Calculated properties

Within HISS, a neutral B-site vacancy (3-fold site) in HfNb₂B₄ [Immm, #71] (35-atom supercell) is found to have an electronic density of states near the Fermi level (within about 0.4 eV) of 0.177 states/eV per atom.
Sn₃S₂SeTe₃ [R3, #146] was studied in rev-vdW-DF2, where its electronic density of states near the Fermi level (within about 0.4 eV) equals 0.451 states/eV per atom.
A neutral Ta-site vacancy (next to 7 Ta and 7 W) in Ta₇W₅ [Cmmm, #65] (24-atom supercell) was studied in DFT-PBEsol, where its electronic density of states near the Fermi level (within about 0.4 eV) equals 0.856 states/eV per atom.
Fe substituting for W in hexagonal WC [P-6m2] (1 in 18) was studied in BEEF-vdW (remark: doubtful: the average over energy may be far from the value at the Fermi level itself, and can even change the other way), where its electronic density of states near the Fermi level (within about 0.4 eV) equals 0.178 states/eV per atom.